| Crystal | System | Theory | Remark | Area-normalized resistance [fΩ m²] | R̄ (incident from bottom Cu) [%] | Mean interface reflection probability for electrons from the upper CoSi<sub>2</sub> [%] | G/A (Landauer) [×10¹⁵ S/m²] |
|---|---|---|---|---|---|---|---|
| fcc Cu(001) / Si-terminated fluorite CoSi2(001) junction | listed from the bottom up, matched at 9:4 surface cells, strained by up to 0.5%, close-packed rows parallel | r2SCAN + Landauer transport | this method missed its lab check on sharp joins of pure metals; an idealized interface; a lower structure may exist | 1.64 | 67.2 | 52.3 | 0.3642 |